DFT results

Compound & Case & Theory & Remark & Result \\
\hline
elementary step cyclo[CH₂CH₂CH₂CH₂CH₂CH]* → cyclo[CH₂CH₂CH₂CH₂CHCH]* + H* on the Mo(110) surface & - & rev-vdW-DF2 & - & TS C···H distance (bond cleavage) 1.50 Å; modulus of the imaginary harmonic frequency of the transition structure on a rigid slab 886 cm-1; net charge on the adsorbate at the saddle point (Bader partitioning) -0.65 e; zero-point energy correction to the forward activation energy -0.16 eV \\
step in which adsorbed CH₃NC(CH)O and adsorbed O react to give adsorbed CH₃NC(C)O and adsorbed OH on Ru(10-11) & - & rev-vdW-DF2 & - & TS C···H distance (bond cleavage) 1.39 Å; forming H-O bond distance at the TS 1.25 Å; modulus of the imaginary harmonic frequency of the transition structure on a rigid slab 1529 cm-1; net charge on the adsorbate at the saddle point (Bader partitioning) -1.42 e; zero-point energy correction to the forward activation energy -0.14 eV \\
conversion of surface-bound cyclo[C(O)CH₂CH₂CHCHCH₂CH₂CH] to cyclo[C(O)CH₂CHCHCHCH₂CH₂CH] by O adatoms, with OH* as co-product, on Cu(111) & - & rev-vdW-DF2 & - & TS C···H distance (bond cleavage) 1.38 Å; forming H-O bond distance at the TS 1.20 Å; modulus of the imaginary harmonic frequency of the transition structure on a rigid slab 1173 cm-1; net charge on the adsorbate at the saddle point (Bader partitioning) -1.25 e; zero-point energy correction to the forward activation energy -0.16 eV \\
reaction Ni(tmeda)Cl2* → Ni(CH3N(CH2)CH2CH2N(CH3)CH3)Cl2* + H* on Al/Ni-terminated NiAl(110) precovered with 6.1 Cl per nm² & 1.64 nm² cell, tmeda: tetramethylethylenediamine & rev-vdW-DF2 & the search may have missed a lower arrangement of the layer; the barrier may be too low, as DFT didn't follow the whole path & TS C···H distance (bond cleavage) 1.54 Å; modulus of the imaginary harmonic frequency of the transition structure on a rigid slab 900 cm-1; net charge on the adsorbate at the saddle point (Bader partitioning) -0.57 e; zero-point energy correction to the forward activation energy -0.20 eV \\
H-transfer step from adsorbed CHNH to the Rh(111) surface, CHNH* → CNH* + H* & - & rev-vdW-DF2 & - & TS C···H distance (bond cleavage) 1.42 Å; modulus of the imaginary harmonic frequency of the transition structure on a rigid slab 603 cm-1; net charge on the adsorbate at the saddle point (Bader partitioning) -0.33 e; zero-point energy correction to the forward activation energy -0.17 eV \\
step in which adsorbed CH₃C(O)CHCCHCH and adsorbed O react to give adsorbed CH₃C(O)CHCCHC and adsorbed OH on Ir(111) & - & rev-vdW-DF2 & - & TS C···H distance (bond cleavage) 1.41 Å; forming H-O bond distance at the TS 1.24 Å; modulus of the imaginary harmonic frequency of the transition structure on a rigid slab 1580 cm-1; net charge on the adsorbate at the saddle point (Bader partitioning) -1.23 e; zero-point energy correction to the forward activation energy -0.16 eV \\
H-transfer step from adsorbed CH₃C(O)CHC(CH₂)O to the Pt(111) surface, CH₃C(O)CHC(CH₂)O* → CH₂C(O)CHC(CH₂)O* + H* & - & rev-vdW-DF2 & - & TS C···H distance (bond cleavage) 1.45 Å; modulus of the imaginary harmonic frequency of the transition structure on a rigid slab 841 cm-1; net charge on the adsorbate at the saddle point (Bader partitioning) -0.36 e; zero-point energy correction to the forward activation energy -0.16 eV \\
step in which adsorbed CH₃N(C)CH₂CCH₂ and adsorbed O react to give adsorbed CH₃N(C)CH₂CCH and adsorbed OH on Ni(111) & - & rev-vdW-DF2 & - & TS C···H distance (bond cleavage) 1.39 Å; forming H-O bond distance at the TS 1.31 Å; modulus of the imaginary harmonic frequency of the transition structure on a rigid slab 1468 cm-1; net charge on the adsorbate at the saddle point (Bader partitioning) -1.32 e; zero-point energy correction to the forward activation energy -0.12 eV \\
surface decomposition of CH₃C(CH₃)NCHC* to CH₃C(CH₂)NCHC* + H* on the Si termination of CoSi₂(111) & - & rev-vdW-DF2 & - & TS C···H distance (bond cleavage) 1.59 Å; modulus of the imaginary harmonic frequency of the transition structure on a rigid slab 1031 cm-1; net charge on the adsorbate at the saddle point (Bader partitioning) -1.51 e; zero-point energy correction to the forward activation energy -0.19 eV \\
surface decomposition of CH₂OH* to CHOH* + H* on the Al termination of RuAl(100) & - & rev-vdW-DF2 & - & TS C···H distance (bond cleavage) 1.78 Å; modulus of the imaginary harmonic frequency of the transition structure on a rigid slab 618 cm-1; net charge on the adsorbate at the saddle point (Bader partitioning) -1.33 e; zero-point energy correction to the forward activation energy -0.22 eV \\
reaction Co(iPr-amd)* → Co(CH3CH(CH2)NC(CH3)NCH(CH3)CH3)* + H* on Co/Si-terminated CoSi(100) & iPr-amd: N,N'-diisopropylacetamidinate & rev-vdW-DF2 & - & TS C···H distance (bond cleavage) 1.66 Å; modulus of the imaginary harmonic frequency of the transition structure on a rigid slab 851 cm-1; net charge on the adsorbate at the saddle point (Bader partitioning) -0.57 e; zero-point energy correction to the forward activation energy -0.19 eV \\
the reaction CH3CH(CH3)CH3* → CH3CH(CH2)CH3* + H* on Al/Co-terminated CoAl(110) & - & rev-vdW-DF2 & - & TS C···H distance (bond cleavage) 1.57 Å; modulus of the imaginary harmonic frequency of the transition structure on a rigid slab 940 cm-1; net charge on the adsorbate at the saddle point (Bader partitioning) -0.26 e; zero-point energy correction to the forward activation energy -0.13 eV \\
reaction W((CH3)3CN)2* + O* → W(CH3C(CH2)(CH3)N)((CH3)3CN)* + OH* on W(110) & - & rev-vdW-DF2 & - & TS C···H distance (bond cleavage) 1.50 Å; forming H-O bond distance at the TS 1.19 Å; modulus of the imaginary harmonic frequency of the transition structure on a rigid slab 1158 cm-1; net charge on the adsorbate at the saddle point (Bader partitioning) -2.60 e; zero-point energy correction to the forward activation energy -0.16 eV \\